Calculated properties

compound  system  theory  remark  ionization energy [eV]
In2GaAlSe6  sheet, +6% biaxial strain in its plane  GGA-PBE  -  5.8
bismuth telluride  atomically thin sheet  PBE+D3(BJ)  -  5.4
Sb₂PCl₂I  atomically thin sheet  rev-vdW-DF2  -  5.1
Sb₂SeTe₂  atomically thin sheet, biaxially strained in plane by +0.8%  HSE06@PBE  doubtful  5.1
TaOBrI  atomically thin sheet  r²SCAN  -  5.3
ordered SnS₀.₇₅Se₀.₂₅  atomically thin sheet, biaxially strained in plane by +2.25%  GGA-PBEsol  doubtful  4.5
ZrSSe  atomically thin sheet, biaxially strained in plane by +3%  HSE  doubtful  6.4
hafnium diselenide  atomically thin sheet  r²SCAN  -  5.9
Ge2TeSe  sheet, -1% uniaxial strain along a shortest lattice vector  HSE06@PBE  -  4.4
cadmium chloride  atomically thin sheet  HSE  -  8.8
MgP₂SnS₆  atomically thin sheet  r²SCAN  -  5.9
In4Te2SeS  sheet  LDA  -  5.8
Bi₃SbSe₆  atomically thin sheet, uniaxial strain of +2% in the sheet plane, transverse to the shortest primitive vector  PBE0@PBE  doubtful  6.4
HfSTe  sheet, +2.4% biaxial strain in its plane  GGA-PBEsol  -  4.6
Sn₃S₄Se₂  atomically thin sheet, uniaxial strain of +0.75% in the sheet plane, transverse to the shortest primitive vector  PBE+D3(BJ)  -  6.1
gallium selenide  atomically thin sheet  LDA  -  6.0
MoTe₄Br  atomically thin sheet, uniaxial strain of +2% in the sheet plane, transverse to the shortest primitive vector  r²SCAN  -  5.2
germanium selenide  atomically thin sheet, biaxially strained in plane by +1%  LDA  doubtful  5.9
gallium telluride  atomically thin sheet  LDA  -  5.5
SnPbSSe  atomically thin sheet  LAK  doubtful  3.8
Zr2SnPtSe8  sheet  HSE  -  5.9
indium monosulfide  atomically thin sheet, uniaxial strain of +2.4% parallel to the shortest primitive vector, no Poisson relaxation  HSE  -  6.8
ordered InSe₀.₅S₀.₅  atomically thin sheet, biaxially strained in plane by -1.2%  GGA-PBEsol  doubtful  6.3
antimony trisulfide  atomically thin sheet, uniaxial strain ε_xx = +1.6%, x ∥ shortest lattice vector  BLYP  -  5.7
Hf₂ZrS₄Se₂  atomically thin sheet, uniaxial strain ε_xx = +3.2%, x ∥ shortest lattice vector  GGA-PBE  -  6.1
platinum diselenide  atomically thin sheet, biaxially strained in plane by +4.8%  GGA-PBEsol  -  5.6
AsTeCl  atomically thin sheet  HSE  -  6.4
GeSnSSe₃  atomically thin sheet  GGA-PBEsol  doubtful  5.8
Mg₂SnBr₆  atomically thin sheet  GGA-PBEsol  -  6.2
CuTe2Cl  sheet, +2.4% biaxial strain in its plane  HSE06+D3(BJ)  -  6.0
Mn₂AsPS₆  atomically thin sheet  r2SCAN+rVV10  doubtful  4.7
BN  sheet, +1.2% uniaxial strain along a shortest lattice vector  HSEsol  -  6.7